DFT results

At the r2SCAN level, KCrH4 (#2) shows a magnetic moment of 0.0 μB per atom.

According to r2SCAN, K2IrO4 (#12) has a nearest neighbours (Ir–O) of 1.82 Å and a nearest neighbours (K–O) of 2.68 Å.

At the r2SCAN level, NaTbSi2O6 (#2) shows an electrons per atom (filled shells, Tb 5d) of 1.1, a band centre from the valence band top (filled shells, Tb 5d) of -2.73 eV, an electrons per atom (filled shells, Si 3p) of 0.9, a band centre from the valence band top (filled shells, Si 3p) of -4.15 eV, an electrons per atom (filled shells, O 2p) of 5.1 and a band centre from the valence band top (filled shells, O 2p) of -2.38 eV.

According to r²SCAN+rVV10, Sr6As2PS (#14) has a magnetic moment of 0.1 μB per atom.

According to r²SCAN+rVV10, Rb4Mg3SnCl12 (Im-3m) has a mean Bader charge (Rb) of 0.89 e, a mean Bader charge (Mg) of 1.74 e, a mean Bader charge (Sn) of 1.39 e and a mean Bader charge (Cl) of -0.85 e.

According to r2SCAN, Ba2AuAl2 (#15) has an interband ε2 (0.5 eV) of 29, an interband ε2 (0.75 eV) of 34, an interband ε2 (1 eV) of 24, an interband ε2 (1.25 eV) of 22, an interband ε2 (1.5 eV) of 20 and an interband ε2 (2 eV) of 15.

At the r2SCAN level, NbNi4Rh (#216) shows a mean spins with what they induce (Ni) of 0.35 μB and a mean spins with what they induce (Rh) of 0.37 μB.

At the r2SCAN level, CsCu2I3 (Cmcm) shows a r2SCAN gap without the coupling of 2.40 eV.

At the r²SCAN+rVV10 level, Pb4I3Br5 (#156) shows a mean Bader basin volume (Pb) of 26.0 Å³, a mean Bader basin volume (I) of 48.6 Å³ and a mean Bader basin volume (Br) of 39.7 Å³.

According to r2SCAN, Li4PdP2S8 (#2) has a distance to the next valence band of 0.12 eV.

At the r2SCAN level, NiRu2 (#15) shows a resistivity times mean free path along worst axis of 10.4 ×10⁻¹⁶ Ω m² and a spin polarisation of current of 4 %.

At the r²SCAN+rVV10 level, C5H4O2S3 (#14) shows a mean Bader basin volume (C) of 8.4 Å³, a mean Bader basin volume (H) of 6.2 Å³, a mean Bader basin volume (O) of 13.5 Å³ and a mean Bader basin volume (S) of 25.7 Å³.

According to r2SCAN, VP3 (#44) has a mean Bader basin volume (V) of 9.2 Å³ and a mean Bader basin volume (P) of 15.8 Å³.

According to GW (G0W0 from r²SCAN), Ba2SrBN3 (#123) has a calculated band gap of 2.0 eV.

According to r2SCAN, RbPrHP3O10 (P-1) has an electron mass (at 7° from the normal to the ab plane) of 0.53 m_e, an electron mass (at 7° from b) of 0.54 m_e and an electron mass (at 6° from a) of 0.62 m_e.

According to r²SCAN+rVV10 shifted to the HSE06 gap, InPuCl5 (C2/c) has a refractive index at long wavelengths of 2.15, an electronic permittivity of 4.62, a refractive index at 589 nm of 1.99, a birefringence at long wavelengths of 0.146, a birefringence at 589 nm of 0.074 and an onset of direct absorption at 1 per μm of 1.44 eV.